First-principles data

bond cleavage in (CH3)3CNH2* to yield (CH3)3CNH* and H* on Mo(110) with an acetylacetonate adlayer of 2.3 ligands nm⁻², 1.75 nm² cell, acac: acetylacetonate
functional: r2SCAN+rVV10//rev-vdW-DF2
remark: the same calculation in rev-vdW-DF2 missed its lab check on clean surfaces' barriers; the layer has a lower arrangement that the search missed; the barrier may be too high, as the path starts above the reactants' lowest state; the clean surface's cell may differ in width
transition-state energy relative to that on the clean surface, both referenced to the gas phase: 0.81 eV

the reaction AlCl3* → AlCl2* + Cl* on Al-terminated RuAl(100) precovered with 2.5 acac per nm², 1.61 nm² cell, acac: acetylacetonate
functional: r2SCAN+rVV10//rev-vdW-DF2
remark: the same calculation in rev-vdW-DF2 missed its lab check on clean surfaces' barriers; the saddle has no imaginary mode on a rigid slab; it binds differently on the clean surface; the clean surface's cell may differ in width; the clean surface's value is doubtful
transition-state energy relative to that on the clean surface, both referenced to the gas phase: -0.24 eV